CaRb<sub>2</sub>S<sub>4</sub>Zn<sub>2</sub> (space group C2/m, #12); DFT-PBEsol; mean electron mass: 0.27 m_e
InMg<sub>2</sub>N (space group R-3m, #166); BEEF-vdW; energy of formation: -0.45 eV/atom
ordered AlP<sub>0.8</sub>Sb<sub>0.2</sub> (space group R3m, #160), [0001] axis strained uniaxially by +0.75%; DFT-r2SCAN; calculated smallest direct gap: 1.126 eV
L21 Co<sub>2</sub>CrGe; DFT-r2SCAN; volume: 11.5 Å³/atom
ordered ZnS<sub>0.25</sub>Se<sub>0.5</sub>Te<sub>0.25</sub> (space group Pmm2, #25); DFT (LDA); energy of formation: -0.64 eV/atom
AlNTi<sub>2</sub> (space group P6<sub>3</sub>/mmc, #194), [0001] axis strained uniaxially by -0.8%; DFT-r2SCAN; density of states within about 0.2 eV of the Fermi level: 0.447 states/eV per atom; energy relative to the unstrained cell: 0.713 meV/atom; uniaxial stress, positive in tension: -2.181 GPa
C<sub>3</sub>H<sub>3</sub>N<sub>7</sub>S<sub>3</sub> (space group P-1, #2); r²SCAN+rVV10; energy of formation: 0.28 eV/atom
Co<sub>4</sub>Fe<sub>4</sub>NiPt (space group Amm2, #38); v2-sregTM; net moment: 1.82 μB/atom
C<sub>28</sub>H<sub>10</sub>F<sub>8</sub>Se<sub>4</sub> (space group P2<sub>1</sub>/c, #14); MS-B86bl (remark: doubtful: it includes the strain energy of another functional's geometry); energy of formation: -0.17 eV/atom
ordered GeS<sub>1.5</sub>Te<sub>0.5</sub> (space group P3m1, #156); v2-sregTM; density of states within about 0.2 eV of the Fermi level: 0.364 states/eV per atom
ordered Cd<sub>0.75</sub>Mg<sub>0.25</sub>S<sub>0.5</sub>Se<sub>0.5</sub> (space group Cmmm, #65), [010] axis strained uniaxially by +1%; DFT-r2SCAN; volume: 21.3 Å³/atom
CaSbTe<sub>3</sub> (space group R-3, #148); rev-vdW-DF2; hole mass (harmonic mean over directions): 0.290 m_e